Calculations on cadmium diarsenide (I4122) (-1% biaxial strain in the (001) plane) with PBEsol yield a lattice constant a of 7.880 Å, a lattice constant c of 4.711 Å, a density of 5.955 g/cm³, a mean distance to the nearest neighbour of 2.530 Å, a shortest distance from As to its first shell of neighbours of 2.453 Å and a longest distance from As to its first shell of neighbours of 2.684 Å. As measured, unstrained CdAs2 (I4122) has a = 7.95, c = 4.67 Å (powder, X-ray diffraction). As measured, unstrained CdAs2 (tetragonal, I4122) has a density of 5.88 g/cm³. With MS0, we obtain for Ti4Al3 (P6/mmm) (+4.5% shear strain between [1-100] and [0001]) a density of states within about 0.2 eV of the Fermi level of 0.535 states/eV per atom, an energy relative to the unstrained cell of 9.113 meV/atom and a shear stress of 3.901 GPa. Calculations on ScZrRu2 (P4/mmm) with HSE06 (remark: without LO-TO splitting) yield a highest zone-center phonon of 313 cm⁻¹. Calculations on Mo2SSe2Te (Pm) with rVV10 yield a lowest optical phonon at the zone centre (negative if imaginary) of 99.00 cm⁻¹.